First-principles data

According to PBEsol, a neutral H_i center in Pd9MnCa2 (P4/mmm) (24-atom cell) has a density of states N(E) averaged over approximately EF ± 0.4 eV of 0.751 states/eV per atom, a spin polarization ratio near the Fermi energy of -0.06 %, a total spin moment ms of the cell of 8.572 μ_B and a largest single-site spin moment (m_max) of 3.842 μ_B.
At the v2-sregTM level, a neutral Al-on-Ni antisite (13-fold site) in RuPtNi2Al2 (P4mm) (24-atom cell) shows a density of states N(E) averaged over approximately EF ± 0.4 eV of 0.764 states/eV per atom.